First-principles data

LAK predicts that Pd5Yb (P6/mmm) (remark: doubtful: it includes the strain energy of another functional's geometry) has a formation energy of -0.38 eV/atom.

SCAN+rVV10 gives a nitrogen-for-oxygen substitution (N_O) (site 2 of 2) in a sheet of scandium oxyiodide (ScOI) (substitution level 1/8) (remark: doubtful) a work function of 6.28 eV.

r2SCAN meta-GGA gives AlCo2Si2 (P-3m1) a lattice constant a of 3.893 Å, a lattice constant c of 4.583 Å, a density of 5.548 g/cm³, a mean distance to the nearest neighbour of 2.271 Å and a shortest distance between two atoms of 2.246 Å.

r2SCANh predicts that Ir substituting for Fe in LiLa2FeO6 (R-3) (1 in 4) (remark: not the ground state) has a computed gap between filled and empty levels of 0.974 eV, a net spin moment of the cell of 11 μB and a largest spin moment on one atom of 2.616 μB.

DD-r2SCANH gives a magnesium-for-tungsten substitution (Mg_W) (site 1 of 2) in monoclinic tungsten(VI) oxide (P2_1/c) (substitution level 1/8) (remark: doubtful: the k-mesh, or the interpolation on it, may be too coarse) a computed gap between filled and empty levels of 0.559 eV.

HSE06 hybrid DFT predicts that a fluorine-for-hydrogen substitution (F_H) (1-fold site) in Rh3Ca4H12 (Im-3m) (substitution level 1/24) has a substitution energy of -3.50 eV.

PBEsol+DMFT gives a neutral gallium vacancy (V_Ga) in GaCo3Sc2 (R-3m) (24-atom supercell) a largest lasting moment of a d shell in the paramagnet of 0.487 μB and a largest instantaneous moment of a d shell of 1.500 μB.

r2SCAN meta-GGA gives a (110) film of MgScAu2 (about 9 Å thick, with Cu for the outermost Au) a density of states within about 0.2 eV of the Fermi level of 0.559 states/eV per atom.

PET-OMat-S (machine-learned potential) gives the (101) surface of Mg2Pd3Zn (P4/mmm) (11.4 Å film) a surface energy of 1.32 J/m2.

rev-vdW-DF2 predicts that GaAuS2 (Cc) has a computed smallest direct gap of 1.740 eV.

vdW-DF-cx predicts that a lanthanum-for-barium substitution (La_Ba) in SrBaGeO4 (P2_1/m) (dopant: La, 12.5%) has a computed widest gap near the Fermi level of 3.669 eV and a computed gap between filled and empty levels of 0.000 eV.

r2SCAN meta-GGA predicts that a neutral sulfur vacancy (V_S) (next to 3 La and 3 Y) in Y5La3S8 (R-3m) (32-atom supercell) has a density of states within about 0.4 eV of the Fermi level of 0.486 states/eV per atom.

DFT (PBEsol) gives a selenium-for-phosphorus substitution (Se_P) in HgAsP (R3m) (substitution level 1/16) (remark: doubtful) a substitution energy of 0.22 eV.

r2SCAN meta-GGA predicts that Co2CeGe2 (100) (I4/mmm) (4.0 Å slab) has a largest spin moment on one atom of 0.000 μB.

r2SCAN+rVV10 predicts that the (110) surface of Pb2Sn4S3Se3 (P2/m) (7.2 Å film) has an ionization potential of 4.99 eV.

HSEsol predicts that Ga3RhSr (100) (I4mm) (13.0 Å slab) has a computed band gap of 0.00 eV.

HISS gives Ba2Pd4As3Bi (C222) a density of states within about 0.4 eV of the Fermi level of 0.429 states/eV per atom.

DFT (PBEsol) gives TaRh (Pmma) a density of states within about 0.4 eV of the Fermi level of 0.816 states/eV per atom.

DFT (PBEsol) gives Ni3Pt4Fe (100) (I4/mmm) (3.8 Å slab) a work function of 5.43 eV.

HSE06 hybrid DFT predicts that HgMnK2Cl6 (110) (P-1) (10.8 Å slab) (remark: not the ground state; doubtful: the cells may differ in a second way, such as a distortion that only some of them made, so their differences needn't come from the stated change) has a computed band gap of 3.44 eV.

PET-OMat-S (machine-learned potential) predicts that the (100) surface of Hf4CoBi2 (I4/mcm) (10.9 Å film) has a surface energy of 1.06 J/m2.

r2SCAN meta-GGA gives the (11-20) surface of Al2AsSb (P3m1) (10.4 Å film) a surface energy of 0.58 J/m2.

r2SCAN meta-GGA predicts that Y2Cr2C3 (C2/m) has a lattice constant a of 10.38 Å, a lattice constant b of 3.378 Å and a lattice constant c of 5.547 Å.

HSE06 hybrid DFT gives Tl substituting for Cd in CdZnSi2As4 (I-4) (1 in 5) a computed widest gap near the Fermi level of 1.449 eV and a computed gap between filled and empty levels of 0.000 eV.

mBEEF predicts that a neutral Mg-on-Se antisite (next to 1 Mg and 3 Zn) in Mg3Zn3S4Se2 (Cm) (36-atom cell, from the pure elements) (remark: doubtful: it includes the strain energy of another functional's geometry) has a formation energy of 4.61 eV.

HISS predicts that the (010) surface of TaW3 (Immm) (4.5 Å film) (remark: doubtful: it includes the strain energy of another functional's geometry) has a surface energy of 3.70 J/m2.

HSE06 hybrid DFT gives In3Hg2Ag3Te6Se2 (P1) a computed band gap of 0.60 eV.

optB88-vdW predicts that a neutral cadmium vacancy (V_Cd) (site 1 of 2) in CdNaSbS3 (C2/c) (24-site supercell, all Δμ = 0 relative to the elemental phases) (remark: doubtful: it includes the strain energy of another functional's geometry) has a formation energy of 3.07 eV.

r2SCAN meta-GGA gives neutral magnesium on the silicon site (Mg_Si) in antifluorite magnesium silicide (48-atom supercell) a mean outward shift of the defect site's first shell of neighbours of 0.091 Å and a largest shift of a host atom of 0.091 Å.

DFT-LDA gives Ta2Ni4AlGe5 (I4/mmm) (remark: doubtful: it includes the strain energy of another functional's geometry) an energy of mixing from TaNi2Al3 and TaNi2Ge3 in the P4/mmm structure of -21.38 meV/atom.

r2SCAN meta-GGA gives SnAg2Sc2S6 (010) (C2/m) (16.7 Å slab) a surface energy of 0.82 J/m2.

DFT (PBEsol) predicts that Al2BaSi2 (101) (I4/mmm) (4.0 Å slab) has a work function of 4.60 eV.